DFT results

compound	symmetry	case	experiment	method	result
Sr₁₅Be(O₂)₁₆	Cm	(001)-oriented surface	-	r²SCAN	surface energy 0.7 J m-2
Ti₂InN	R3̄m	-	-	r²SCAN	E_form -1.1 eV per atom
TiO2	Pm-3m	(210) surface	TiO2 (rutile, P42/mnm): mean surface energy = 2.2 J/m² (anhydrous surface)	r²SCAN	surface energy 1.1 J m-2
Sr₂LaTaO₆	Pc	(010)-oriented surface	-	r²SCAN	electron affinity (semilocal DFT) 1.14 eV; ionization energy (IE) calculated with a semilocal XC functional 5.74 eV